At the PBEsol level, CaMg4Ta (P-6m2) (on the lattice of CaMg4Hf) shows a density of electronic states g(E) within roughly 0.4 eV on either side of the Fermi level of 0.829 states/eV per atom. According to r2SCAN, rhombohedral Co4NiSi10 (R-3m) has a density of electronic states g(E) within roughly 0.4 eV on either side of the Fermi level of 0.275 states/eV per atom.